Simulation summary

loss of one N atom from adsorbed CH3C(CH2)(CH3)N to the Mo(110) surface, leaving CH3C(CH2)CH3* and N* / r2SCAN+rVV10//rev-vdW-DF2 (remark: the same calculation in rev-vdW-DF2 missed its lab check) / transition-state energy relative to the adsorbed reactant: 0.67 eV
the reaction CHCC* → CH* + C2* on Ru(0001) / RPBE//rev-vdW-DF2 / transition-state energy relative to the adsorbed reactant: 1.01 eV
the reaction SiCl3N(CH3)2* → SiCl2N(CH3)2* + Cl* on Si-terminated TaSi2(10-12) / r2SCAN+rVV10//rev-vdW-DF2 (remark: the same calculation in rev-vdW-DF2 missed its lab check) / transition-state energy relative to the adsorbed reactant: 0.56 eV / ETS relative to the gas-phase reactant: -0.19 eV
reaction Rh(acac)* → Rh(CH3C(O)CHC(CH2)O)* + H* on Rh(211), acac: acetylacetonate / RPBE//rev-vdW-DF2 / transition-state energy relative to the adsorbed reactant: 0.55 eV